First-principles data

Crystal; Space group; Theory; Remark; Result; expt.
ZnCu2SiTe2Se2; #5; HSE06; -; computed Eg^dir 1.36 eV; -
Mg2Ge3O8; #12; HSE06; -; computed Eg^dir 5.60 eV; -
InScS3; #36; HSE06; -; computed Eg^dir 2.76 eV; -
Mg4Nb2O9; P-3c1; HSE06; -; "computed Eg^dir 5.38 eV; bandgap calculated with spin–orbit coupling (SOC) 5.36 eV; density 4.41 g cm⁻³; energy above the convex hull of competing phases -21 meV atom⁻¹"; -
NbCu3Se2S2; #35; HSE06; -; computed Eg^dir 2.85 eV; -
WBa3N4; #61; HSE06; -; "computed Eg^dir 2.93 eV; density 6.23 g cm⁻³; energy above the convex hull of competing phases -193 meV atom⁻¹"; -
cubic double perovskite TaAlSr2O6; -; HSE06; -; "computed Eg^dir 5.22 eV; bandgap calculated with spin–orbit coupling (SOC) 5.12 eV"; -
ordered Mg0.75Zn0.25S; #31; HSE06; -; computed Eg^dir 4.29 eV; -
MgHg2CdSe4; I-42m; HSE06; -; computed Eg^dir 1.13 eV; -
TmN; Fm-3m; HSE06; 4f levels left out; computed Eg^dir 1.56 eV; -
Al2Sr3As4; #15; r²SCANh; -; "computed Eg^dir 1.97 eV; bandgap calculated with spin–orbit coupling (SOC) 1.94 eV; density 4.23 g cm⁻³; energy above the convex hull of competing phases -39 meV atom⁻¹"; density = 4.259 g/cm³ (monoclinic, 200 K, from X-ray cell)
SrMg2Sb2; P-3m1; HSE06; -; "computed Eg^dir 2.19 eV; bandgap calculated with spin–orbit coupling (SOC) 1.28 eV; density 4.16 g cm⁻³; energy above the convex hull of competing phases -116 meV atom⁻¹"; density = 4.2 g/cm³ (Al2CaSi2 type, X-ray density)
Ba3Si2As4; #15; HSE06; -; computed Eg^dir 1.45 eV; -
Sc2O3; #167; PBE0; -; "computed Eg^dir 6.95 eV; density 3.94 g cm⁻³"; Sc2O3 (cubic, Ia-3): band gap = 6.0 eV, density = 3.864 g/cm³ (298 K)
Na2Mg(CO3)2; R-3; HSE06; -; "computed Eg^dir 6.71 eV; density 2.73 g cm⁻³; energy above the convex hull of competing phases -10 meV atom⁻¹"; density = 2.733 g/cm³ (eitelite, calculated from X-ray cell)
LuAgTe2; P3m1; r²SCAN; -; computed Eg^dir 2.13 eV; -